DFT results

Mg6SeSTe4 (C2/m), neutral S interstitial, 36-atom cell, from the pure elements / PBEsol / formation energy: 0.38 eV
(010) ferroelectric orthorhombic hafnium(IV) oxide surface, 15.0 Å thick / r2SCAN / mean distance to the nearest neighbour: 2.051 Å / distance between the film's outermost nuclei: 14.21 Å / shortest distance between two atoms: 1.957 Å
ordered MoS$_{1.5}$Te$_{0.25}$Se$_{0.25}$ (No. 8), neutral selenium-on-sulfur antisite (site 4 of 6), 24-site supercell, all Δμ = 0 relative to the elemental phases / r2SCAN+D3(BJ) / formation energy: 0.39 eV
ordered Ta$_{0.5}$Nb$_{0.5}$S$_{0.5}$Se$_{1.5}$ (No. 156), neutral tantalum vacancy, 24-atom supercell / r2SCAN+rVV10 / density of states within about 0.4 eV of the Fermi level: 0.549 states/eV per atom
elemental silicon (No. 63), neutral vacancy (site 2 of 2), referenced to the elemental phases, 32 atoms per supercell, biaxial ε$_∥$ = +1% in (11-20) / SCC-DFTB (tight binding) / formation energy: 4.18 eV
HfZrGa (No. 46) / PBE (remark: doubtful: it includes the strain energy of another functional's geometry) / formation energy: -0.42 eV per atom
ordered AlP$_{0.5}$As$_{0.5}$ (No. 156), neutral aluminum vacancy (next to 3 As and 1 P), 36-site supercell, all Δμ = 0 relative to the elemental phases / r2SCAN (remark: doubtful: it includes the strain energy of another functional's geometry) / formation energy: 4.78 eV
Zr$_4$NbC$_3$N$_2$ (No. 44) / PBEsol / density of states within about 0.4 eV of the Fermi level: 0.290 states/eV per atom
MgGeTi2O6 (#146) / rev-vdW-DF2 / mean electron effective mass: 2.60 electron masses
Ni (Fm-3m), (111) surface, 9.9 Å film / MEAM (force field) / surface energy: 1.60 J/m² [experiment: Ni (Fm-3m): mean surface energy 1.94 J/m² (at melting point, in vacuum, zero creep)]
LiSbF2Br2 (Pmn21), (100) surface, 7.8 Å film / PBE0@PBE / electron affinity: 2.87 eV
Ga2PAs (Pmn21), (100) surface, 7.9 Å film / PBEsol / ionization potential: 5.15 eV
(110) magnesium monoxide surface (No. 225), 22.5 Å thick / PBE / calculated smallest direct gap: 2.146 eV [experiment: bulk MgO (Fm-3m): band gap 7.7 eV (direct, optical)]
cubic ruthenium diselenide, substitutional tantalum impurity at the ruthenium site, 1 out of 8 / r2SCAN / lattice constant a: 6.026 Å / mean distance from the doped site to its 6 nearest neighbours: 2.591 Å / change in volume per atom: 2.818 %
4H-stannic sulfide, sheet, 3-layer / PBEsol+D3 (remark: doubtful) / electron affinity: 5.67 eV [experiment: SnS2 (P-3m1): electron affinity 4.16 eV (single crystal, 300 K, slight surface contamination, possible band bending, XPS and IPES)]
(001) CaBi$_2$ surface (No. 63), 6.8 Å thick / LDA / work function: 4.20 eV